Compound	Space group	Theory	Remark	Formation energy from the elements [eV atom⁻¹]	measured
HfCuSn	P$\bar{6}$2m, No. 189	OFR2	doubtful: it includes the strain energy of another functional's geometry	-0.24	-
Sr$_4$Sn$_3$O$_{10}$	I4/mmm, No. 139	PBEsol	-	-2.39	-
MgSiCo$_2$	Fm$\bar{3}$m, No. 225	LAK	-	-0.07	-
Hf3SnSe7Te	P3m1	rev-vdW-DF2	-	-1.04	-
SnPtS4	P3m1	rev-vdW-DF2	-	-0.49	-
NbPd$_2$Au	R$\bar{3}$m, No. 166	PET-MAD-S 1.6 (machine-learned potential)	-	-0.16	-
N$_2$S$_3$O	Cc, No. 9	SOGGA11	doubtful: it includes the strain energy of another functional's geometry	0.35	-
Li9NSe3	Pm-3m	r2SCAN	-	-1.16	-
Ti$_3$Si$_4$	C2/m, No. 12	r2SCAN	-	-0.33	-
Hf$_3$ZrFe$_4$	P4/mmm, No. 123	PBEsol	-	-0.34	-
Hg2Tl4SeTe	P2/m	PBEsol+D3	doubtful: it includes the strain energy of another functional's geometry	-0.17	-
Ti5S6Te4	P3m1	rev-vdW-DF2	-	-1.18	-
Mg$_6$S$_5$Se	R3m, No. 160	r2SCAN	-	-1.62	-
Hf$_2$S$_3$Se	Pm, No. 6	rev-vdW-DF2	-	-1.63	-
WOCl2	C2/m	LDA	doubtful: it includes the strain energy of another functional's geometry	-1.70	WOCl2 (phase not stated): formation enthalpy = -648 kJ/mol, or -1.68 eV/atom (298 K)
MgHg$_2$S$_3$	Cm, No. 8	LDA	doubtful: it includes the strain energy of another functional's geometry	-0.65	-
In$_2$Rh	I4/mcm, No. 140	OFR2	doubtful: it includes the strain energy of another functional's geometry	-0.37	-
Fe$_2$Al$_3$Ga	Fd$\bar{3}$m, No. 227	LDA	doubtful: it includes the strain energy of another functional's geometry	-0.36	-
Gd$_3$Ga$_5$O$_{12}$ garnet	-	PBEsol	-	-2.60	-
Y$_6$P$_2$SbAs$_3$	Cm, No. 8	PBEsol+SOC	doubtful: it includes the strain energy of another functional's geometry	-1.53	-
CdHg3MgSe5	C2221	HSE06	-	-0.61	-
HgAsP	R3m	PET-OMAD-S (machine-learned potential)	-	0.07	-
TaWMo$_2$Se$_8$	P$\bar{6}$m2, No. 187	LDA	doubtful: it includes the strain energy of another functional's geometry	-0.71	-
PbZn$_4$S$_3$Se$_2$	C2/m, No. 12	PBEsol	-	-0.48	-